Simulation summary

Compound & Space group & System & Functional & Remark & Electron affinity χ [eV] & observed \\
\hline
hexagonal RbTiPBr$_2$(11-20) slab & No. 187 & 6.3 Å thick layer & PBEsol & - & 3.25 & - \\
monoclinic ZrNF(001) slab & No. 14 & 7.9 Å thick layer & HSE06@PBE & - & 1.23 & - \\
monoclinic YNbO$_4$(100) slab & No. 4 & 10.2 Å thick layer & HSE06@PBE & - & 3.32 & - \\
WMoO6 & Pm & sheet, 2 layers & r2SCAN & doubtful & 7.09 & - \\
BN & P-6m2 & sheet, 2 layers & vdW-DF-cx & doubtful & 1.78 & BN (cubic, F-43m): electron affinity = -0.3 eV \\
trigonal Al$_2$PAs(11-20) slab & No. 156 & 6.0 Å thick layer & PBE+D2 & - & 4.46 & - \\
monoclinic WMoS$_2$Se$_2$ & No. 8 & 2D form, 1 ML & PBEsol & doubtful & 3.53 & - \\
In2SeS & R3m & sheet, 2 layers & RPBE+D3 & doubtful & 4.57 & - \\